* AgCuSnTe3 [P21/m]: r2SCAN+rVV10 K0 42 GPa